DFT results

Formula & Symmetry & Theory & Remark & Enthalpy of mixing ΔH_mix from the P-31m end members PbAs2O6 and PbSb2O6 [meV/atom] \\
\hline
trigonal PbSbAsO6 & P312, no. 149 & GGA-PBEsol & - & 12.63 \\
trigonal Pb2SbAs3O12 & P312, no. 149 & SevenNet-l3i5 (machine-learned potential) & doubtful: the cell and its end members may not have kept one structure & 15.99 \\